Calculated properties

1. substitutional C on the Si site with added H near the SiO2/4H-SiC{0001} interface, in the 4H-SiC, 3.2 Å away from interface 1 with SiO2, Si face (0001): r2SCAN (remark: one site in one model; the passivant doesn't stay bonded at the defect; the same calculation in HSE06 missed its lab check) transition level above valence band of 4H-SiC (+1/0) 1.10 eV, transition level above valence band of 4H-SiC (0/-1) 1.82 eV
2. single Ni adatom at a type-A step edge (square microfacet) of Co(0001): RPBE (remark: the same calculation in r2SCAN+rVV10 missed its lab check on metal adatoms) adsorption energy at the step's foot, from the free atom (negative if bound) -4.038 eV
3. a-Ta2O5 with 4.7 OH/nm², reaction O-H* + TiCl4 → O-TiCl3* + HCl (first ligand exchange), surface cell area 1.27 nm²: r²SCAN+rVV10 (remark: one patch of a glass that a learned potential made) length of the new Ti-O bond in the product 1.71 Å
4. zinc-blende InP (F-43m), Si on P's site, charge -1, atom: P with 4 In at 2.54 to 2.58 Å, 4.2 Å from the defect: PBEsol ΔSCF on r²SCAN geometries (remark: such values missed their lab check, which had only other elements; one k-point can split like atoms by about 0.3 eV) core-level P 2p binding-energy shift (relative to the perfect crystal) -0.27 eV